Q: What does WC give for Al2Se3 (I41md, #109)?
A: The me* is 0.32 m_0.

Q: What does N12 give for Lu2ScAlO6 (C2/m, #12) (+1.5% [010] uniaxial strain)?
A: The me* is 0.61 m_0.

Task: estimate the rSCAN result for Mg4HgPbSe4Te2 (Cm, #8) (+3% biaxial strain parallel to (010)).
Answer: me* 0.26 m_0

Q: What does GGA-PBEsol give for Cs3Rb2AuSbAs (R3m)?
A: The me* is 0.20 m_0.